WC predicts that ScRh₂NiB (space group P4/mmm) (+3% biaxial strain parallel to (110)) has a density of states N(E) averaged over approximately EF ± 0.2 eV of 0.070 states/eV per atom.

vdW-DF-cx predicts that Zr2P2O (space group C2/m) (-3% biaxial strain in the (100) plane) (remark: doubtful: the result may owe much to the strain of another method's geometry) has a density of states N(E) averaged over approximately EF ± 0.2 eV of 0.171 states/eV per atom.

DFT-HSE06 predicts that CoPt₂Cu (space group P4/mmm) has a density of states N(E) averaged over approximately EF ± 0.2 eV of 0.343 states/eV per atom, a spin polarisation in the vicinity of the Fermi level of -26.29 %, a Hill-averaged shear modulus GH of 64.81 GPa, a Hill-averaged Young's modulus of 174.1 GPa, a stiffness matrix element C11 of 320.5 GPa and a stiffness matrix element C12 of 85.57 GPa.

SCAN+rVV10 gives A15 Ta₃Au (+0.5% axial strain in the [001] direction) a density of states N(E) averaged over approximately EF ± 0.2 eV of 1.364 states/eV per atom, a strain energy per atom of 0.426 meV/atom and a longitudinal stress in uniaxial tension (+) or compression (−) of 1.866 GPa.